Calculated properties

formula  case  functional  remark  result
rearranged form of bare monoclinic HfO2(001), then modified (added HCl: 8.5 per nm²)  recoil ejection of HCl from the surface, HCl kicked as a whole along the outward surface normal, no covalent bonds to the surface, Cl outermost, 1.06 nm² cell, 0 K  r²SCAN molecular dynamics  not checked against measurements  outward kinetic energy left to the HCl once it has escaped (estimated after a recoil of 0.1816 eV) 0.04 eV; outward kinetic energy left to the HCl once it has escaped (estimated after a recoil of 0.3026 eV) 0.16 eV; outward kinetic energy left to the HCl once it has escaped (estimated after a recoil of 0.5044 eV) 0.36 eV
amorphous InGaZnO4  In atom (neighbours O at 2.09, 2.15, 2.17, 2.17 and 2.20 Å; nearest metal Ga at 2.93 Å; 2.76 Å from the defect) at an O vacancy with one H 2.5 Å away (charge 0; as H on metal; the missing O was bonded to 2 In and 2 Zn; the metals nearest to the vacant site are In at 2.3 Å, Zn at 2.4 Å, Zn at 2.4 Å, In at 2.8 Å and Zn at 2.9 Å)  r²SCAN  a learned potential made the glass; it may ionize in a larger cell; this form is never the stable one in HSE06  net s spin on the atom (in its PAW sphere) 0.007 electrons; net p spin on the atom (in its PAW sphere) 0.002 electrons; net d spin on the atom (in its PAW sphere) 0.000 electrons